DFT results

Compound & Case & Theory & Remark & Arrhenius activation energy of the reaction from the adsorbed state at 250 °C [eV] & log10 of the first-order rate constant for reaction of the adsorbed species, in s⁻¹, at 250 °C & Base-10 logarithm of the reverse rate coefficient in s⁻¹ at 250 °C & log10 of the fraction of impinging molecules that react at 250 °C \\
\hline
clean ruthenium (0001) surface & reaction [C2H3O2]* + RuCpEt(CO)2 → [C2H3O2]Ru(C5H5)Et(CO)* + CO (RuCpEt(CO)2 = dicarbonyl(cyclopentadienyl)(ethyl)ruthenium) at a full inhibitor layer of acetic acid (bound by AcOH → C2H3O2* + ½ H2; 7.6 per nm²), 1.57 nm² cell, gas at 10 Pa & transition-state theory on optB88-vdW//r2SCAN+rVV10 & not checked against measurements; a higher saddle may lie on the way; an unconfirmed saddle; with estimated vibrations & 2.86 & -16.6 & 6.9 & -29.8 \\